{"compound": "CoNiCuAl2", "space_group": "P3m1, no. 156", "system": "6 GPa", "method": "DFT (PBEsol)", "density of states N(E) averaged over approximately E_F ± 0.2 eV [states/eV per atom]": 0.549}